Computed values

Task: estimate the r2SCAN meta-GGA result for Ni27Si36C (Cm) (no spin).
Answer: calculated band gap 0.0 eV

Task: estimate the r2SCAN meta-GGA result for cubic Co2AlSi (110) (Fm-3m).
Answer: E_surf 1.9 J/m²